LDA run on intermetallic TiTaWMo (010) in Cmm2, 9.1 Å film finished: E_vac − E_F = 4.94 eV
vdW-DF-cx run on CNb₂S₂, N_C defect in a sheet, 14.3% N finished: E_vac − E_F = 5.55 eV